With r2SCAN+U, we obtain for KCeO2 (space group R-3m) a B/G ratio of 1.80, a longitudinal acoustic velocity of 5.12 km/s, a transverse elastic wave velocity vt of 2.90 km/s, a mean sound speed of 3.22 km/s, a characteristic Debye temperature Θ of 366 K and a κph,min of 0.88 W m⁻¹ K⁻¹.
With r²SCAN, we obtain for MgRh2Bi (space group I4/mmm) (remark: metallic, and in good metals electrons carry most of the heat) a B/G ratio of 2.42, a longitudinal acoustic velocity of 4.46 km/s, a transverse elastic wave velocity vt of 2.30 km/s, a mean sound speed of 2.58 km/s, a characteristic Debye temperature Θ of 300 K and a κph,min of 0.77 W m⁻¹ K⁻¹.
Calculations on PdPt4Y (space group F-43m) with r²SCAN (remark: metallic, and in good metals electrons carry most of the heat) yield a B/G ratio of 2.43, a longitudinal acoustic velocity of 4.42 km/s, a transverse elastic wave velocity vt of 2.28 km/s, a mean sound speed of 2.55 km/s, a characteristic Debye temperature Θ of 293 K and a κph,min of 0.74 W m⁻¹ K⁻¹.
Calculations on Dy3GaS6 (space group Cmc21) with r²SCAN yield a B/G ratio of 2.12, a longitudinal acoustic velocity of 4.61 km/s, a transverse elastic wave velocity vt of 2.48 km/s, a mean sound speed of 2.77 km/s, a characteristic Debye temperature Θ of 291 K and a κph,min of 0.66 W m⁻¹ K⁻¹.
With r²SCAN, we obtain for O5S2Ti2Y2 (space group I4/mmm) a B/G ratio of 2.10, a longitudinal acoustic velocity of 7.39 km/s, a transverse elastic wave velocity vt of 3.98 km/s, a mean sound speed of 4.45 km/s, a characteristic Debye temperature Θ of 539 K and a κph,min of 1.4 W m⁻¹ K⁻¹.
Calculations on Hf3Zr3MnTe2 (space group P-62m) with r²SCAN (remark: metallic, and in good metals electrons carry most of the heat) yield a B/G ratio of 2.04, a longitudinal acoustic velocity of 4.42 km/s, a transverse elastic wave velocity vt of 2.40 km/s, a mean sound speed of 2.68 km/s, a characteristic Debye temperature Θ of 289 K and a κph,min of 0.67 W m⁻¹ K⁻¹.
With r2SCAN+U, we obtain for Cr4Mn3O12Sr (space group Im-3) (remark: metallic, and in good metals electrons carry most of the heat) a B/G ratio of 2.10, a longitudinal acoustic velocity of 8.11 km/s, a transverse elastic wave velocity vt of 4.38 km/s, a mean sound speed of 4.88 km/s, a characteristic Debye temperature Θ of 674 K and a κph,min of 2.0 W m⁻¹ K⁻¹.
With r²SCAN, we obtain for BaMg4Sn8 (space group I4/mmm) (remark: metallic, and in good metals electrons carry most of the heat) a B/G ratio of 8.27, a longitudinal acoustic velocity of 3.00 km/s, a transverse elastic wave velocity vt of 0.97 km/s, a mean sound speed of 1.10 km/s, a characteristic Debye temperature Θ of 110 K and a κph,min of 0.31 W m⁻¹ K⁻¹.
Calculations on PtZn11Zr (space group C2/m) with r²SCAN (remark: metallic, and in good metals electrons carry most of the heat) yield a B/G ratio of 2.02, a longitudinal acoustic velocity of 4.71 km/s, a transverse elastic wave velocity vt of 2.57 km/s, a mean sound speed of 2.87 km/s, a characteristic Debye temperature Θ of 348 K and a κph,min of 0.91 W m⁻¹ K⁻¹.
With r2SCAN+rVV10, we obtain for cubic Cl3CsHg a B/G ratio of 2.65, a longitudinal acoustic velocity of 3.36 km/s, a transverse elastic wave velocity vt of 1.69 km/s, a mean sound speed of 1.89 km/s, a characteristic Debye temperature Θ of 182 K and a κph,min of 0.39 W m⁻¹ K⁻¹.
Calculations on Sc3Ir2 (space group P-3m1) with r²SCAN (remark: metallic, and in good metals electrons carry most of the heat) yield a B/G ratio of 2.99, a longitudinal acoustic velocity of 4.56 km/s, a transverse elastic wave velocity vt of 2.19 km/s, a mean sound speed of 2.47 km/s, a characteristic Debye temperature Θ of 273 K and a κph,min of 0.69 W m⁻¹ K⁻¹.
With r2SCAN+U, we obtain for La3Mo2O10 (space group P1) a B/G ratio of 2.00, a longitudinal acoustic velocity of 5.21 km/s, a transverse elastic wave velocity vt of 2.85 km/s, a mean sound speed of 3.18 km/s, a characteristic Debye temperature Θ of 390 K and a κph,min of 1.0 W m⁻¹ K⁻¹.
Calculations on BiIn3Se6 (space group P21/m) with r2SCAN+rVV10 yield a B/G ratio of 1.91, a longitudinal acoustic velocity of 2.94 km/s, a transverse elastic wave velocity vt of 1.64 km/s, a mean sound speed of 1.82 km/s, a characteristic Debye temperature Θ of 181 K and a κph,min of 0.39 W m⁻¹ K⁻¹.
With r²SCAN, we obtain for Co3Mg2Si (space group P63/mmc) (remark: metallic, and in good metals electrons carry most of the heat) a B/G ratio of 1.58, a longitudinal acoustic velocity of 6.66 km/s, a transverse elastic wave velocity vt of 3.91 km/s, a mean sound speed of 4.33 km/s, a characteristic Debye temperature Θ of 545 K and a κph,min of 1.4 W m⁻¹ K⁻¹.
With r²SCAN, we obtain for Al2MgO6Te (space group C2/c) a B/G ratio of 1.76, a longitudinal acoustic velocity of 6.65 km/s, a transverse elastic wave velocity vt of 3.78 km/s, a mean sound speed of 4.20 km/s, a characteristic Debye temperature Θ of 554 K and a κph,min of 1.5 W m⁻¹ K⁻¹.
Calculations on BaLaNi2Sb2 (space group P-3m1) with r2SCAN+rVV10 (remark: metallic, and in good metals electrons carry most of the heat) yield a B/G ratio of 2.37, a longitudinal acoustic velocity of 4.04 km/s, a transverse elastic wave velocity vt of 2.10 km/s, a mean sound speed of 2.35 km/s, a characteristic Debye temperature Θ of 237 K and a κph,min of 0.53 W m⁻¹ K⁻¹.
With r2SCAN+U, we obtain for Bi2Fe2Al2O9 (space group Pbam) a B/G ratio of 1.67, a longitudinal acoustic velocity of 5.42 km/s, a transverse elastic wave velocity vt of 3.12 km/s, a mean sound speed of 3.47 km/s, a characteristic Debye temperature Θ of 439 K and a κph,min of 1.2 W m⁻¹ K⁻¹.
Calculations on Fe4Co2GeSi (space group P-4m2) with r²SCAN (remark: metallic, and in good metals electrons carry most of the heat) yield a B/G ratio of 2.13, a longitudinal acoustic velocity of 6.18 km/s, a transverse elastic wave velocity vt of 3.32 km/s, a mean sound speed of 3.70 km/s, a characteristic Debye temperature Θ of 494 K and a κph,min of 1.4 W m⁻¹ K⁻¹.
Calculations on half-Heusler PtSbTm with r²SCAN yield a B/G ratio of 2.01, a longitudinal acoustic velocity of 4.03 km/s, a transverse elastic wave velocity vt of 2.20 km/s, a mean sound speed of 2.46 km/s, a characteristic Debye temperature Θ of 257 K and a κph,min of 0.58 W m⁻¹ K⁻¹.
Calculations on AgBa6Pt2Rh (space group R3) with r²SCAN (remark: metallic, and in good metals electrons carry most of the heat) yield a B/G ratio of 2.45, a longitudinal acoustic velocity of 2.47 km/s, a transverse elastic wave velocity vt of 1.27 km/s, a mean sound speed of 1.42 km/s, a characteristic Debye temperature Θ of 124 K and a κph,min of 0.24 W m⁻¹ K⁻¹.
Calculations on La2Mg16Pd (space group R3m) with r²SCAN (remark: metallic, and in good metals electrons carry most of the heat) yield a B/G ratio of 1.67, a longitudinal acoustic velocity of 5.16 km/s, a transverse elastic wave velocity vt of 2.97 km/s, a mean sound speed of 3.30 km/s, a characteristic Debye temperature Θ of 341 K and a κph,min of 0.74 W m⁻¹ K⁻¹.
Calculations on La3Sb5Sc (space group P63/mcm) with r2SCAN+rVV10 (remark: metallic, and in good metals electrons carry most of the heat) yield a B/G ratio of 1.74, a longitudinal acoustic velocity of 4.02 km/s, a transverse elastic wave velocity vt of 2.29 km/s, a mean sound speed of 2.55 km/s, a characteristic Debye temperature Θ of 249 K and a κph,min of 0.51 W m⁻¹ K⁻¹.
Calculations on BaF11Pd2 (space group I4/mcm) with r²SCAN yield a B/G ratio of 2.81, a longitudinal acoustic velocity of 3.86 km/s, a transverse elastic wave velocity vt of 1.89 km/s, a mean sound speed of 2.13 km/s, a characteristic Debye temperature Θ of 249 K and a κph,min of 0.65 W m⁻¹ K⁻¹.
With r2SCAN+rVV10, we obtain for C9H7FO2S (space group P-1) a B/G ratio of 2.67, a longitudinal acoustic velocity of 3.53 km/s, a transverse elastic wave velocity vt of 1.77 km/s, a mean sound speed of 1.98 km/s, a characteristic Debye temperature Θ of 272 K and a κph,min of 0.84 W m⁻¹ K⁻¹.